r²SCAN predicts that La2Fe2Co12Zn3 (R3m) has a density of 8.20 g/cm^3, a formation energy ΔE_cp relative to the most competing phases of 94 meV per atom, a cohesive energy E_c of 4.18 eV/atom and a total DOS at the Fermi energy of 0.57 per eV per atom.
r²SCAN predicts that Ta2RhIrSn2 (No. 51) has a density of 14.36 g/cm^3, a formation energy ΔE_cp relative to the most competing phases of 333 meV per atom, a cohesive energy E_c of 6.03 eV/atom and a total DOS at the Fermi energy of 0.60 per eV per atom.